Computed values

Sr5Ti5O13 (P4/m) / DFT-r2SCAN / density: 4.94 g cm⁻³ / decomposition energy ΔE_d (compound minus competing phases): 48 meV/atom / atomization energy per atom: 6.25 eV per atom / N(E_F): 0.16 per eV per atom